r²SCAN+D3(BJ) gives trigonal SnGaSe3 in P-31m, No. 162 (+0.75% biaxial strain in the (0001) plane) a calculated band gap of 0.2 eV.
rev-vdW-DF2 gives antiperovskite SnCa3O (-1.5% uniaxial strain along [111]) an energy relative to the unstrained cell of 1.934 meV/atom and a uniaxial stress, positive in tension of -1.860 GPa.
PET-OMat-S (machine-learned potential) gives orthorhombic Al5PAs2Sb2 in Imm2, No. 44 a shear modulus (Hill average) of 34.15 GPa, a Young's modulus (Hill average) of 86.32 GPa, a Poisson's ratio (Hill average) of 0.264, a Vickers hardness (empirical estimate) of 5.156 GPa, a longitudinal speed of sound in a polycrystal of 5.403 km/s and a transverse speed of sound in a polycrystal of 3.060 km/s.
HSE06+BSE gives orthorhombic ZnMg3O4 in Cmmm, No. 65 a refractive index at 589 nm with excitons of 1.914.
DFT (PBEsol) predicts that monoclinic Pd2Mg3Ca2 in C2/m, No. 12 has a volume of 22 Å³ per atom.
MACE-MPA-0 (machine-learned potential) gives Sr3GaO in Pm-3m (remark: without LO-TO splitting) a highest zone-center phonon frequency of 199 cm⁻¹.
vdW-DF2 predicts that hexagonal Ti3La in P-6m2, No. 187 has a density of states within about 0.2 eV of the Fermi level of 1.494 states/eV per atom.
HSE06 hybrid DFT gives tetragonal Li2CsSeCl in I4mm, No. 107 a volume of 26 Å³ per atom.
r2SCAN meta-GGA gives monoclinic AuKRbAs in P2_1/m, No. 11 (-1.5% biaxial strain in the (010) plane) (remark: doubtful) a static dielectric constant of 11.
r2SCAN meta-GGA predicts that MgTaPt2 in Pmm2 has a volume of 16 Å³ per atom.
B3LYP predicts that trigonal Al2BP2As in P3m1, No. 156 (+1% biaxial strain in the (0001) plane, other dimensions held) has a calculated band gap of 2.5 eV.
DFT (PBEsol) gives Cd3ZnS3Se in P3m1 a lowest optical phonon at the zone centre (negative if imaginary) of 29.53 cm⁻¹, a mean lattice thermal conductivity at 300 K of 5.042 W/(m K), a lattice thermal conductivity across the c axis at 300 K of 5.377 W/(m K), a lattice thermal conductivity along the c axis at 300 K of 4.371 W/(m K) and a mean lattice thermal conductivity at 300 K with a single isotope of each element of 5.167 W/(m K).
DFT (PBEsol) gives orthorhombic ZnPtMg in Amm2, No. 38 a density of states within about 0.2 eV of the Fermi level of 0.271 states/eV per atom, a shear modulus (Hill average) of 53.37 GPa, a Young's modulus (Hill average) of 140.6 GPa, a Drude plasma energy (mean over directions) of 6.043 eV, a resistivity times mean free path, ρλ (mean over directions) of 12.69 10⁻¹⁶ Ω m² and a Poisson's ratio (Hill average) of 0.317.
HSE06 hybrid DFT predicts that orthorhombic InMn2Hf3 in Cmmm, No. 65 (remark: doubtful: a missing or small moment may come from starting with too little spin, or none) has a volume of 18 Å³ per atom.
r2SCAN meta-GGA predicts that monoclinic K4H4TeSSe2 in Cm, No. 8 has a volume of 27 Å³ per atom.
r2SCAN meta-GGA gives tetragonal Ni3WTi4 in P4/mmm, No. 123 (remark: without LO-TO splitting) a highest zone-center phonon frequency of 319 cm⁻¹.
HSE06 hybrid DFT predicts that orthorhombic CdHgSSe in Pmm2, No. 25 has a calculated band gap of 0.9 eV.
r²SCAN+D4 gives monoclinic Cs5H3F2 in C2/m, No. 12 (+1.2% biaxial strain in the (001) plane) a volume of 30 Å³ per atom.
DFT-LDA predicts that rhombohedral Y2GeBr2 in R-3m, No. 166 has a formation energy of -1.7 eV per atom.
SCAN gives cubic RhPtSi in F-43m, No. 216 a volume of 14 Å³ per atom.
HSE06 hybrid DFT predicts that tetragonal Ru2TaZr in P4/mmm, No. 123 has a calculated band gap of 0.0 eV.
PBEsol+D3 gives tetragonal sodium hydrosulfide in I4/m, No. 87 (-2.4% biaxial strain in the (001) plane) a volume of 15 Å³ per atom.
As measured, unstrained AlP (zincblende, F-43m) has a zone-centre TO phonon of 54.5 meV. DFT (PBEsol) predicts that B3 aluminum phosphide (-1% uniaxial strain along [110]) (remark: without LO-TO splitting) has a highest zone-center phonon frequency of 439 cm⁻¹.
N12-SX predicts that rhombohedral SnMgSe3 in R-3, No. 148 has a calculated band gap of 1.0 eV.
HISS+SOC gives tetragonal ZnCuPtTi in I-4m2, No. 119 a density of states within about 0.2 eV of the Fermi level of 0.516 states/eV per atom and a mean Fermi velocity of 4.279 10⁵ m/s.
r2SCAN meta-GGA gives CsRbCa2Bi2 in P4mm a static dielectric constant of 11.
SevenNet-0+D3(BJ) (machine-learned potential) gives Ag2Au2Br3Cl5 in P1 a volume of 25 Å³ per atom.
PET-MAD-S 1.6 (machine-learned potential) gives orthorhombic Al2InN3 in Imm2, No. 44 a mean lattice thermal conductivity at 300 K of 79.07 W/(m K) and a mean lattice thermal conductivity at 300 K with a single isotope of each element of 79.47 W/(m K).
HISS predicts that orthorhombic Al3PtNb2 in Cmmm, No. 65 has a lowest optical phonon at the zone centre (negative if imaginary) of 67.91 cm⁻¹.
DFT-LDA gives monoclinic K2LiNaS2 in C2, No. 5 a hole mass (harmonic mean over directions) of 0.873 m_e.
DFT (PBEsol) gives hexagonal GaZrHf in P6_3/mmc, No. 194 an elastic constant C33 of 207.9 GPa, an elastic constant C44 of 65.50 GPa, a Drude plasma energy (mean over directions) of 4.287 eV, a Drude plasma energy (in the basal plane) of 3.468 eV, a Drude plasma energy (along c) of 5.574 eV and a resistivity times mean free path, ρλ (mean over directions) of 10.32 10⁻¹⁶ Ω m².
DD-r²SCANH gives orthorhombic Cd3S2Se in Cmc2_1, No. 36 a calculated band gap of 2.4 eV.